DFT results

At the r2SCAN+rVV10 level, Pt3K2Sb3 (space group P63/mcm, No. 193) (remark: the magnetic order is undecided) shows a largest atom-resolved magnetic moment of 0.24 Bohr magnetons, a saturation magnetisation μ_0M_s of 0.09 T, a spin polarization ratio at the Fermi energy (absolute value) of 52 % and a lowest energy among non-FM spin configurations, referenced to FM of 0.0 meV per magnetic atom.
At the DFT (r2SCAN) level, Cr2GeO6 (space group Pmn21) (remark: the magnetic order is undecided) shows a largest atom-resolved magnetic moment of 1.85 Bohr magnetons, a saturation magnetisation μ_0M_s of 0.55 T, a spin polarization ratio at the Fermi energy (absolute value) of 100 % and a lowest energy among non-FM spin configurations, referenced to FM of 0.0 meV per magnetic atom.
According to r2SCAN+rVV10, Th3CdGdCa4Br23 (space group Pm, No. 6) (remark: the magnetic order is undecided) has a largest atom-resolved magnetic moment of 6.99 Bohr magnetons, a saturation magnetisation μ_0M_s of 0.09 T and a lowest energy among non-FM spin configurations, referenced to FM of -1 meV per magnetic atom.
According to DFT (r2SCAN), PtAgO3 (space group C2/m, No. 12) (remark: the magnetic order is undecided) has a largest atom-resolved magnetic moment of 0.27 Bohr magnetons, a saturation magnetisation μ_0M_s of 0.00 T, a spin polarization ratio at the Fermi energy (absolute value) of 0.00 % and a lowest energy among non-FM spin configurations, referenced to FM of -0.6 meV per magnetic atom.
According to DFT (r2SCAN), VCr2AlO6 (space group R3, No. 146) has a largest atom-resolved magnetic moment of 2.39 Bohr magnetons, a saturation magnetisation μ_0M_s of 0.25 T and a lowest energy among non-FM spin configurations, referenced to FM of -65.2 meV per magnetic atom.
At the r2SCAN+rVV10 level, W6VMnSe16 (space group Amm2, No. 38) shows a largest atom-resolved magnetic moment of 2.41 Bohr magnetons and a saturation magnetisation μ_0M_s of 0.00 T.
At the DFT (r2SCAN) level, ZrAg3O4 (space group C2/m, No. 12) shows a largest atom-resolved magnetic moment of 0.41 Bohr magnetons, a saturation magnetisation μ_0M_s of 0.00 T and a lowest energy among non-FM spin configurations, referenced to FM of -16 meV per magnetic atom.
At the DFT (r2SCAN) level, Sr5CaIr4O18 (space group Pc) shows a largest atom-resolved magnetic moment of 0.97 Bohr magnetons, a saturation magnetisation μ_0M_s of 0.00 T and a lowest energy among non-FM spin configurations, referenced to FM of -78 meV per magnetic atom.